DFT results

## tetragonal strontium palladium arsenide SrPd₂As₂ (I4/mmm)
r²SCAN results
Sr-4d N(EF) per eV per Sr atom: 0.17
Pd-4d N(EF) per eV per Pd atom: 0.22
As-4s N(EF) per eV per As atom: 0.041
As-4p N(EF) per eV per As atom: 0.33